Computed values

monoclinic Cd2MgO8Zn5 (Pm), Cd_Zn[0] center (site 5 of 5), 32-site supercell, all Δμ = 0 relative to the elemental phases | HSE06 (remark: doubtful: it includes the strain energy of another functional's geometry) | defect formation energy: 1.2 eV
tetragonal Al2RhRu2Ta (P4mm), V_Rh[0] center (site 2 of 2), 48-site supercell, all Δμ = 0 relative to the elemental phases | PBEsol | defect formation energy: 2.9 eV
tetragonal Co5Fe11 (P4/mmm), V_Fe[0] center (site 1 of 4), in the iron-rich limit, using a cell of 32 atoms | PBEsol | defect formation energy: 1.9 eV
trigonal Hf3S10TaV (P3m1), Hf_i[0] center, 45-site supercell, all Δμ = 0 relative to the elemental phases | MACE-MPA-0 (machine-learned potential) (remark: doubtful: it includes the strain energy of another functional's geometry) | defect formation energy: -1.6 eV
trigonal La2P2PtRh (P3m1), Rh_P[0] center (next to 3 Rh), 54-site supercell, all Δμ = 0 relative to the elemental phases | r²SCAN (remark: doubtful) | defect formation energy: 3.0 eV
orthorhombic CaMg2Rh (Cmcm), V_Ca[0] center, 32-site supercell, all Δμ = 0 relative to the elemental phases | HSE06 (remark: doubtful: it includes the strain energy of another functional's geometry) | defect formation energy: 2.5 eV
monoclinic Pt4Si3Sr2 (C2), He_i[0] center, 36-site supercell, all Δμ = 0 relative to the elemental phases | HSE06 (remark: doubtful: it includes the strain energy of another functional's geometry) | defect formation energy: 1.1 eV
tetragonal TiS2 (titanium(IV) sulfide) (I4/m), S_Ti[0] center, in the titanium-rich limit, using a cell of 36 atoms | r²SCAN | defect formation energy: 8.1 eV